{"formula": "Si(001)-2×1 surface without adsorbates", "case": "band of the skeletal bend at C bonded to four Si (mixed with the motion of the slab's own bonds; one mode per cell) at the reacting site after the step Si2H6(g) → Si2H5* + H* (at the two atoms of one dimer (bare Si and bare C)), lateral cell size 2.4 nm²", "xc": "rev-vdW-DF2", "remark": "the product may have lower forms", "harmonic vibrational frequency [cm⁻¹]": 575}